Compound	Space group	System	Theory	D(E) averaged from about 0.4 eV below to about 0.4 eV above EF [states/eV per atom]
rhombohedral Nb7Ni	R-3m, rhombohedral	using the Nb7Pt cell parameters	DFT-r2SCAN	0.978